According to PET-MAD-S 1.6 (machine-learned potential), monoclinic Ga$_4$Al$_2$As$_5$Sb [Pm, No. 6] (remark: without LO-TO splitting) has a top zone-centre optical mode of 369 cm^-1.
At the DFT-PBEsol level, rutile ZnF$_2$ [P4$_2$/mnm, No. 136] (remark: doubtful) shows a directional harmonic mean hole mass ⟨1/m$_h$*⟩⁻¹ of 1.582 m_e.